DFT results

With DFT-PBEsol, we obtain for Fe2Co2PtNi (Amm2) (+2.4% biaxial strain in the (010) plane) a density of states within about 0.2 eV of the Fermi level of 0.933 states/eV per atom, a spin polarisation near the Fermi level of -56.52 %, a largest spin moment on one atom of 2.751 μB and a mean in-plane stress, positive in tension of 5.579 GPa. In experiments on unstrained CdSe (P63mc), the band gap is 1.7 eV (300 K). Calculations on wurtzite cadmium selenide (#186) (using the CdS cell parameters) with DFT-PBEsol yield a calculated smallest direct gap of 0.697 eV. Calculations on Pd<sub>3</sub>Ni<sub>4</sub> (#166) (spins antiparallel between neighbouring (11-20) planes) with DFT-PBE yield a net magnetic moment of 0.00 μB per atom. Calculations on BiSbSe<sub>3</sub> (#12) with HSEsol (remark: doubtful: the step to a band edge, which was taken from another method's bands, may not hold here) yield a calculated smallest direct gap of 0.475 eV. Calculations on Na<sub>2</sub>NiVO<sub>4</sub> (#12) with SevenNet-0 (machine-learned potential) yield a bulk modulus of 102 GPa. Calculations on MgCu<sub>2</sub>SnTe<sub>4</sub> (#82) with DFT-PBE yield a lattice constant a of 6.269 Å, a lattice constant c of 12.54 Å, a density of 5.258 g/cm³ and a mean distance to the nearest neighbour of 2.659 Å. With DFT-PBE, we obtain for ZrHfO4 (P-4m2) a density of 8.113 g/cm³, a mean distance to the nearest neighbour of 2.077 Å, a lattice constant a of 3.608 Å, a lattice constant c of 5.247 Å and a mean distance from the Hf site to its 4 nearest neighbours of 2.076 Å. With MACE-MPA-0 (machine-learned potential), we obtain for ordered GaP<sub>0.5</sub>As<sub>0.25</sub>Sb<sub>0.25</sub> (#160) a volume of 23.6 Å³ per atom.